{"formula": "bismuth vanadium tetraoxide (BiVO₄)", "sg": "P321", "xc": "DFT (PBE)", "net moment [μB/atom]": 0.00}
{"formula": "CsYO₂", "sg": "R3̄m", "xc": "DFT (PBE)", "net moment [μB/atom]": 0.00}
{"formula": "Pt₃Sb₂", "sg": "Ibam", "xc": "r2SCAN+D4", "net moment [μB/atom]": 0.00}
{"formula": "Cu₂Be₃S₄", "sg": "P4̄m2", "xc": "r2SCAN meta-GGA", "net moment [μB/atom]": 0.00}
{"formula": "ordered Hg₀.₅Zn₀.₅Te", "sg": "I4̄2d", "xc": "r2SCAN+rVV10", "net moment [μB/atom]": 0.00}
{"formula": "CdMnOF2", "sg": "Cmcm", "xc": "r2SCAN+U", "net moment [μB/atom]": 0.00}
{"formula": "Cs₂NaMnBr₆", "sg": "I4/mmm", "xc": "r2SCAN+U", "net moment [μB/atom]": 0.40}
{"formula": "Ta", "sg": "Im-3m", "xc": "r2SCAN+rVV10", "net moment [μB/atom]": 0.00}
{"formula": "MgTi2SnO6", "sg": "R-3", "xc": "r2SCAN meta-GGA", "net moment [μB/atom]": 0.00}
{"formula": "AgPbIrF₆", "sg": "P312", "xc": "r2SCAN meta-GGA", "net moment [μB/atom]": 0.00}
{"formula": "Mn₃Be", "sg": "Pm3̄n", "xc": "DFT (PBE)", "net moment [μB/atom]": 0.00}
{"formula": "Ta₃MoNi₂", "sg": "Fmm2", "xc": "r2SCAN meta-GGA", "net moment [μB/atom]": 0.00}
{"formula": "Mg₂AlB₂", "sg": "P6̄m2", "xc": "r2SCAN meta-GGA", "net moment [μB/atom]": 0.00}
{"formula": "Rb₂MnAuF₈", "sg": "C2/m", "xc": "r2SCAN+U+rVV10", "net moment [μB/atom]": 0.00}
{"formula": "La₂NiGaO₆", "sg": "C2/m", "xc": "r2SCAN+U", "net moment [μB/atom]": 0.10}
{"formula": "Na₂CaSc₂O₅", "sg": "Cm", "xc": "HSE06 hybrid DFT", "net moment [μB/atom]": 0.00}
{"formula": "TcRhGeAs", "sg": "Pmc2₁", "xc": "DFT (PBEsol)", "net moment [μB/atom]": 0.00}
{"formula": "Cs₂CuAsSe₄", "sg": "Fddd", "xc": "r2SCAN+rVV10", "net moment [μB/atom]": 0.00}
{"formula": "C3N4", "sg": "P63/m", "xc": "r2SCAN meta-GGA", "net moment [μB/atom]": 0.00}
{"formula": "NaCu(CN)₂", "sg": "P6₃/mmc", "xc": "r2SCAN meta-GGA", "net moment [μB/atom]": 0.00}
{"formula": "zircon-type tantalum orthoborate", "xc": "PBE0", "net moment [μB/atom]": 0.00}
{"formula": "La2NiRhO6", "sg": "P21/m", "xc": "r2SCAN+U", "net moment [μB/atom]": 0.00}
{"formula": "BiAsTe", "sg": "P2₁/m", "xc": "DFT (PBE)", "net moment [μB/atom]": 0.00}
{"formula": "vanadium(II) oxide (VO)", "sg": "Cmcm", "xc": "r2SCAN+U", "net moment [μB/atom]": 0.00}